## Be4Sn4P6BiSb [P1]
HSE03 results
remark: doubtful: it includes the strain energy of another functional's geometry
energy of mixing from Be2Sn2P3Sb and Be2Sn2P3Bi in the C2 structure: 0.552 meV/atom